According to r2SCAN meta-GGA, Li₄BaCa₂Si₂N₆ in C2/m has an energy of formation of -1.10 eV/atom. At the r2SCAN meta-GGA level, hafnium nitride (Hf₆N) in P3̄1m shows an energy of formation of -0.60 eV/atom. At the r2SCAN meta-GGA level, Sc₂GeTe in Cmcm shows an energy of formation of -1.11 eV/atom. At the r2SCAN meta-GGA level, molybdenum gold boride (MoAu₂B₄) in P3̄m1 shows an energy of formation of 0.10 eV/atom. According to r2SCAN meta-GGA, MgAl₃PTe₄ in P1 has an energy of formation of -0.69 eV/atom. According to r2SCAN meta-GGA, zirconium mercury carbide (Zr₆Hg₆C₅) in P6̄m2 has an energy of formation of -0.64 eV/atom. At the r2SCAN meta-GGA level, Y4MnS7 in Cm shows an energy of formation of -2.16 eV/atom. At the r²SCAN+rVV10 level, B2TeF6 in P41 shows an energy of formation of -2.63 eV/atom.